DFT results

Task: estimate the DFT (r2SCAN) result for CoIrSi in Pnma.
Answer: plasma energy 3.42 eV, v_F,rms 3.38 ×10⁵ m/s, interconnect figure of merit ρλ 16.2 ×10⁻¹⁶ Ω m², minimum plasma energy ħω_p 3.11 eV, maximum plasma energy ħω_p 3.79 eV and product of resistivity and electron mean free path along the most favourable axis 13.6 ×10⁻¹⁶ Ω m²

Q: What does DFT (r2SCAN) give for Y2PdSn4 in Amm2, orthorhombic?
A: The occupation n_5p per Sn atom is 2.8 and the occupied Sn 5p band center relative to the Fermi level is -2.92 eV.

Q: What does DFT (r2SCAN) give for YPtAl in Pnma, orthorhombic?
A: The DOS at the Fermi level is 0.47 per eV per atom.

Q: What does DFT (r2SCAN) give for YMgCu4 in F-43m?
A: The C_abs/V of a small sphere in water (400–700 nm) is 22 μm²/μm³ and the C_abs/V of a small sphere in water (700–1350 nm) is 3.6 μm²/μm³.

Q: What does r2SCAN shifted to the HSE06 gap give for RbKCdSn in Amm2, orthorhombic?
A: The RI (long-wavelength limit) is 3.30, the clamped-ion dielectric permittivity ε(∞) is 10.9, the 589 nm refractive index is 4.02, the long-wavelength birefringence is 0.755, the birefringence (λ = 589 nm) is 2.473 and the threshold energy for direct absorption of 1 per micrometer is 0.74 eV.

Q: What does DFT (r2SCAN) give for Zr3NiPd3As4 in Pm, monoclinic?
A: The nearest-neighbour Ni–As distance is 2.37 Å, the nearest-neighbour Pd–As distance is 2.48 Å and the nearest-neighbour Zr–As distance is 2.68 Å.

Task: estimate the DFT (r2SCAN) result for LaYPd4In2 in P-6m2, hexagonal.
Answer: reflectivity for light of wavelength 450 nm 38 %, reflectivity for light of wavelength 550 nm 32 %, reflectivity for light of wavelength 633 nm 60 % and reflectivity for light of wavelength 650 nm 64 %

Task: estimate the DFT (r2SCAN) result for Ti4AlC2Sb in P-6m2, hexagonal.
Answer: occupation n_5s per Sb atom 1.6, occupied Sb 5s band center relative to the Fermi level -10.40 eV and occupation n_5p per Sb atom 3.5

Task: estimate the DFT (r2SCAN) result for K3Bi3SnO8 in R-3m.
Answer: ΔE(VB1–VB2) 0.16 eV

Q: What does r2SCAN+rVV10 give for Ni2SnTe2 in P63/mmc, hexagonal?
A: The optical dielectric constant (real part, 633 nm) is 1.0 and the Im(ε) at 633 nm is 14.

Q: What does r2SCAN+rVV10 give for KBiSnI6 in P312?
A: The m_h* (ab plane) is 3.9 m_e and the c-axis hole effective mass is 1.4 m_e.

Task: estimate the DFT (r2SCAN) result for Gd3Ni7B2 in P63/mmc, hexagonal.
Answer: DOS at the Fermi level 0.42 per eV per atom